Calculations on NiCuAl2 (P4/mmm) (-1% biaxial strain in the (001) plane) with DFT (r2SCAN) yield a density of states within about 0.2 eV of the Fermi energy of 0.216 states/eV per atom, an average Fermi velocity of 9.304 10⁵ m/s, a ΔE vs. the undeformed cell of 1.305 meV per atom and a mean in-plane stress σ∥ (positive = tensile) of -1.723 GPa.
With DFT (LDA), we obtain for 3R-NbS₂ (at 2 GPa) a density of states within about 0.2 eV of the Fermi energy of 0.856 states/eV per atom and an average Fermi velocity of 2.664 10⁵ m/s.
Calculations on Ti₄WCu₃ (#123) (-4.5% (100) biaxial strain) with mBEEF yield a density of states within about 0.2 eV of the Fermi energy of 0.960 states/eV per atom, a DOS spin polarization near EF of 12.43 % and a largest on-site spin moment of 0.826 Bohr magnetons.
Calculations on Ca₃CuN₂O (#123) (under uniaxial strain of +1% in the [001] direction) with DFT-PBEsol yield a density of states within about 0.2 eV of the Fermi energy of 0.529 states/eV per atom, a ΔE vs. the undeformed cell of 0.978 meV per atom and a σ (uniaxial, tension positive) of 2.111 GPa.
With DFT (LDA), we obtain for RhAl₇ (#187) (at 10 GPa) a density of states within about 0.2 eV of the Fermi energy of 0.340 states/eV per atom.
With r2SCAN+rVV10, we obtain for TiSnS₂Se₂ (#12) (+0.8% (100) biaxial strain) a density of states within about 0.2 eV of the Fermi energy of 0.193 states/eV per atom, a ΔE vs. the undeformed cell of 1.090 meV per atom and a mean in-plane stress σ∥ (positive = tensile) of 0.943 GPa.
With DFT (r2SCAN), we obtain for SrAg₄Zn (#187) (remark: doubtful) a density of states within about 0.2 eV of the Fermi energy of 0.426 states/eV per atom.
With DFT (r2SCAN), we obtain for TaCo₅Zn₄ (#123) (in the unit cell of TaPd₅Zn₄) a density of states within about 0.2 eV of the Fermi energy of 0.599 states/eV per atom, a DOS spin polarization near EF of -19.84 % and a largest on-site spin moment of 1.747 Bohr magnetons.